DFT results

We ran r2SCAN+rVV10 on a 4-atom Mg cluster on monolayer 1T-PtSe2 (lowest flat-lying form) (remark: the flat form isn't level) and found that its shortest Mg-Mg distance within the cluster is 2.95 Å, its shortest distance to a surface Se atom is 2.58 Å, its net Bader charge on the cluster is 3.73 e, its net Hirshfeld spin moment on the cluster is 0.6 μB and its adhesion energy against the free cluster frozen in this shape (positive if bound) is 3.97 eV. We ran r2SCAN+rVV10 on Mg_4 on unpassivated Ge(100) p(2×2) (buckled-dimer reconstruction) (lowest-energy structure lying parallel to the surface) (remark: an atom lies within the surface; the flat form isn't level) and found that its shortest Mg-Mg distance within the cluster is 2.94 Å, its shortest distance to a surface Ge atom is 2.58 Å, its net Hirshfeld spin moment on the cluster is 0.0 μB and its adhesion energy against the free cluster frozen in this shape (positive if bound) is 7.42 eV. When a 3-atom Mg cluster on Co(0001) (lowest flat-lying form) is calculated with RPBE, the shortest Mg-Mg distance within the cluster is 3.12 Å, the shortest distance to a surface Co atom is 2.54 Å, the net Bader charge on the cluster is 2.68 e, the net Hirshfeld spin moment on the cluster is 0.0 μB and the adhesion energy against the free cluster frozen in this shape (positive if bound) is 4.44 eV.